DFT results

Q: What does rev-vdW-DF2 give for SiH* → H* + Si* on Si-terminated IrSi(011) (b < a < c setting) (remark: not checked against measurements)?
A: The ΔE_rxn (species adsorbed separately) is -0.13 eV.

Task: estimate the r2SCAN+rVV10//rev-vdW-DF2 result for Al(C2H5)2F* → Al(C2H5)2* + F* on Al/Ir-terminated IrAl(110) (remark: this method puts whole depositions too far uphill).
Answer: ΔE_rxn (species adsorbed separately) 1.05 eV

Q: What does optB88-vdW//rev-vdW-DF2 give for the reaction Ru(C2H5)Cp(CO)* → RuCp(CO)* + C2H5* on Ru(10-11) (remark: this method puts whole depositions too far uphill; a bond is so stretched that an adsorbate may be little more than its pieces)?
A: The ΔE_rxn (species adsorbed separately) is -0.41 eV.

Task: estimate the rev-vdW-DF2 result for Si2* → 2 Si* on Al/Rh-terminated RhAl(110) (remark: not checked against measurements; an adsorbate's atoms are at most weakly bonded to each other).
Answer: ΔE_rxn (species adsorbed separately) -0.10 eV

Q: What does optB88-vdW//r2SCAN+rVV10 give for the reaction N-H* + MoO2Cl2 → N-MoO2Cl* + HCl at a full inhibitor layer of butyltrihydroxysilane (bound by Si(nBu)(OH)3 + NH2* → SiC4H11O3* + NH3; 3.4 per nm²), less one molecule per cell, on a-Si3N4 with 4.3 NH2/nm² and 4.3 NH/nm² (surface cell area 1.16 nm²) (remark: not checked against measurements; its edge-sharing tetrahedra may be unusually reactive; one patch of a glass that a learned potential made; the reference layer relaxed to a lower form; the separated products may be too high; the slab has a lower form)?
A: The reaction energy from the separated reactants to the separated products is -0.07 eV.

Q: What does RPBE//rev-vdW-DF2 give for the reaction CH2CH* → C2H2* + H* on Si-terminated NbSi2(10-12) (remark: not checked against measurements)?
A: The ΔE_rxn (species adsorbed separately) is -0.02 eV.

Task: estimate the RPBE//r2SCAN+rVV10 result for the etch step (*Ge)(*Si)SiF2 → the surface without it + SiF2(g) (SiF2 leaving; once the site has reacted with 1 F2; Ge in place of one of the site's Si neighbours) on Si(100)-(2×1) passivated with one F per dimer atom (two per dimer) (1.18 nm² supercell) (remark: not checked against measurements).
Answer: ΔE to the adsorbed final state, prior to desorption 1.87 eV

Task: estimate the rev-vdW-DF2//r2SCAN+rVV10 result for the reaction [C4H9O3P]H* + Ru(EtCp)2 → [C4H9O3P]Ru(EtCp)* + EtCpH (Ru(EtCp)2 = bis(ethylcyclopentadienyl)ruthenium) at a full inhibitor layer of butylphosphonic acid (bound by BuPO3H2 + OH* → PC4H10O3* + H2O; 5.4 per nm²) on a-Al2O3 slab with 7.2 surface OH per nm² (surface cell area 1.11 nm²) (remark: not checked against measurements; one patch of a glass that a learned potential made; the reference layer relaxed to a lower form; the slab has a lower form).
Answer: ΔE, separated reactants → adsorbed products 2.30 eV